Q: What does r2SCAN give for a (130)-oriented surface of La3GaN (space group #63)?
A: The E_vac − E_F is 2.63 eV.

Task: estimate the r2SCAN+rVV10 result for a (112)-oriented surface of RhPdAuIn2 (space group #10).
Answer: E_vac − E_F 4.76 eV